First-principles data

Calculations on Pb substituting for V in NbVW2 (F-43m) (1 in 8) with r²SCAN yield a DOS within ~0.4 eV of EF of 0.757 states/eV per atom.